{"compound": "BaSrHfSnO6", "space_group": "P4/nmm", "method": "DFT (PBEsol)", "shear modulus (Hill average) [GPa]": 99.79, "Young's modulus (Hill average) [GPa]": 248.6, "elastic constant C11 [GPa]": 289.2, "elastic constant C12 [GPa]": 113.1, "elastic constant C13 [GPa]": 83.77}
{"compound": "lead tin germanide PbSnGe₂", "space_group": "#160", "method": "SevenNet-l3i5 (machine-learned potential)", "shear modulus (Hill average) [GPa]": 11.46, "Young's modulus (Hill average) [GPa]": 31.85, "elastic constant C11 [GPa]": 63.81, "elastic constant C12 [GPa]": 39.91, "elastic constant C13 [GPa]": 39.71, "elastic constant C33 [GPa]": 68.13}
{"compound": "intermetallic TiIrCoNi", "space_group": "#47", "method": "SevenNet-l3i5 (machine-learned potential)", "shear modulus (Hill average) [GPa]": 64.53, "Young's modulus (Hill average) [GPa]": 174.1, "Poisson's ratio (Hill average)": 0.349, "longitudinal speed of sound in a polycrystal [km/s]": 4.897, "transverse speed of sound in a polycrystal [km/s]": 2.357, "elastic Debye temperature [K]": 337.4}
{"compound": "ordered In₀.₅Ga₀.₅As", "space_group": "#8", "method": "DFT (LDA)", "remark": "doubtful", "shear modulus (Hill average) [GPa]": 33.97, "Young's modulus (Hill average) [GPa]": 86.85, "Poisson's ratio (Hill average)": 0.278, "Vickers hardness (empirical estimate) [GPa]": 5.129, "longitudinal speed of sound in a polycrystal [km/s]": 4.447, "transverse speed of sound in a polycrystal [km/s]": 2.464}
{"compound": "monteponite (CdO)", "method": "DFT (LDA)", "shear modulus (Hill average) [GPa]": 59.92, "Young's modulus (Hill average) [GPa]": 160.5, "elastic constant C11 [GPa]": 263.8, "elastic constant C12 [GPa]": 117.9, "elastic constant C44 [GPa]": 52.53, "Poisson's ratio (Hill average)": 0.339}
{"compound": "ordered W₀.₅Mo₀.₅O₃", "space_group": "#4", "method": "SevenNet-l3i5 (machine-learned potential)", "shear modulus (Hill average) [GPa]": 48.59, "Young's modulus (Hill average) [GPa]": 111.7, "Poisson's ratio (Hill average)": 0.149, "longitudinal speed of sound in a polycrystal [km/s]": 4.678, "transverse speed of sound in a polycrystal [km/s]": 3.005, "elastic Debye temperature [K]": 402.9}
{"compound": "aluminum vanadium telluride AlVTe₄", "space_group": "#82", "method": "PET-OMat-S (machine-learned potential)", "shear modulus (Hill average) [GPa]": 8.32, "Young's modulus (Hill average) [GPa]": 20.91, "elastic constant C11 [GPa]": 22.89, "elastic constant C12 [GPa]": 7.78, "elastic constant C13 [GPa]": 10.51, "elastic constant C33 [GPa]": 26.13}
{"compound": "ordered Na₀.₅Li₀.₅Ni₂O₃", "space_group": "#164", "method": "MACE-MPA-0 (machine-learned potential)", "shear modulus (Hill average) [GPa]": 61.12, "Young's modulus (Hill average) [GPa]": 159.4, "elastic constant C11 [GPa]": 243.7, "elastic constant C12 [GPa]": 120.0, "elastic constant C13 [GPa]": 74.34, "elastic constant C33 [GPa]": 208.1}
{"compound": "O₆TeY₂", "space_group": "#148", "method": "MACE-MPA-0 (machine-learned potential)", "shear modulus (Hill average) [GPa]": 30.80, "Young's modulus (Hill average) [GPa]": 62.41, "elastic constant C11 [GPa]": 76.61, "elastic constant C12 [GPa]": 28.57, "elastic constant C13 [GPa]": -23.22, "elastic constant C33 [GPa]": 81.07}
{"compound": "manganese aluminum titanium oxide MnAl₂TiO₆", "space_group": "#146", "method": "PET-OMat-S (machine-learned potential)", "shear modulus (Hill average) [GPa]": 87.60, "Young's modulus (Hill average) [GPa]": 226.8, "elastic constant C11 [GPa]": 331.5, "elastic constant C12 [GPa]": 145.5, "elastic constant C13 [GPa]": 99.69, "elastic constant C33 [GPa]": 309.4}
{"compound": "ordered Si₀.₅Ge₀.₅", "space_group": "#156", "method": "DFT (PBEsol)", "shear modulus (Hill average) [GPa]": 54.69, "Young's modulus (Hill average) [GPa]": 134.0, "elastic constant C11 [GPa]": 161.2, "elastic constant C12 [GPa]": 48.12, "elastic constant C13 [GPa]": 34.96}
{"compound": "hafnium ruthenium iridium oxide HfRu₂IrO₈", "space_group": "#10", "method": "SevenNet-l3i5 (machine-learned potential)", "shear modulus (Hill average) [GPa]": 82.97, "Young's modulus (Hill average) [GPa]": 224.2}
{"compound": "ruthenium nickel silicide Ru₃NiSi₈", "space_group": "#166", "method": "PET-OMat-S (machine-learned potential)", "shear modulus (Hill average) [GPa]": 28.43, "Young's modulus (Hill average) [GPa]": 80.42, "elastic constant C11 [GPa]": 180.4, "elastic constant C12 [GPa]": 132.4, "elastic constant C13 [GPa]": 142.0, "elastic constant C33 [GPa]": 239.2}
{"compound": "ordered InP₀.₅As₀.₂₅Sb₀.₂₅", "space_group": "#8", "method": "PET-OMAD-S (machine-learned potential)", "shear modulus (Hill average) [GPa]": 24.94, "Young's modulus (Hill average) [GPa]": 64.89, "Poisson's ratio (Hill average)": 0.301, "Vickers hardness (empirical estimate) [GPa]": 3.765, "longitudinal speed of sound in a polycrystal [km/s]": 4.070, "transverse speed of sound in a polycrystal [km/s]": 2.171}
{"compound": "scandium tantalum oxide ScTaO₄", "space_group": "#14", "method": "SevenNet-l3i5 (machine-learned potential)", "shear modulus (Hill average) [GPa]": 92.29, "Young's modulus (Hill average) [GPa]": 239.2, "Poisson's ratio (Hill average)": 0.296, "longitudinal speed of sound in a polycrystal [km/s]": 6.954, "transverse speed of sound in a polycrystal [km/s]": 3.744, "elastic Debye temperature [K]": 540.8}
{"compound": "cadmium gallium tantalum arsenide Cd₂GaTaAs₄", "space_group": "#25", "method": "DFT (PBEsol)", "remark": "doubtful", "shear modulus (Hill average) [GPa]": 14.46, "Young's modulus (Hill average) [GPa]": 40.22, "Poisson's ratio (Hill average)": 0.391, "longitudinal speed of sound in a polycrystal [km/s]": 3.579, "transverse speed of sound in a polycrystal [km/s]": 1.515, "elastic Debye temperature [K]": 173.1}